IrAg2Zn8 (Immm), (001) surface, 5.7 Å film by HSE06 hybrid DFT (remark: doubtful: it includes the strain energy of another functional's geometry) → E_surf 0.9 J/m^2